Simulation summary

Compound, Symmetry, System, Method, Largest screened d-shell local moment in the paramagnetic phase [Bohr magnetons], Largest instantaneous d-shell magnetic moment [Bohr magnetons]
YCo4Al, P-6m2, "Rh substituting for Co (6-fold site), 1 in 24", PBEsol+DMFT, 0.647, 1.577